Task: estimate the r2SCAN result for the 197Au Mössbauer spectrum of tetragonal PtCuAu (I4mm).
Answer: quadrupole splitting (QS) at the Au site 0.08 mm/s, principal EFG component Vzz at the Au site 0.73 ×10²¹ V/m² and asymmetry parameter η of the Au EFG tensor 0.00

Task: estimate the r2SCAN result for the 193Ir Mössbauer spectrum of tetragonal ordered IrGa0.5Al0.5 (P4/mmm).
Answer: quadrupole splitting (QS) at the Ir site -0.07 mm/s, principal EFG component Vzz at the Ir site -0.48 ×10²¹ V/m² and asymmetry parameter η of the Ir EFG tensor 0.00

Task: estimate the r2SCAN result for the 197Au Mössbauer spectrum of tetragonal Tb2Au2Sn (P4/mbm).
Answer: quadrupole splitting (QS) at the Au site -1.47 mm/s, principal EFG component Vzz at the Au site -12.9 ×10²¹ V/m² and asymmetry parameter η of the Au EFG tensor 0.68

Task: estimate the r2SCAN result for the 197Au Mössbauer spectrum of hexagonal YAu4Bi (P6/mmm).
Answer: quadrupole splitting (QS) at the Au site 1.26 mm/s, principal EFG component Vzz at the Au site 11.9 ×10²¹ V/m² and asymmetry parameter η of the Au EFG tensor 0.00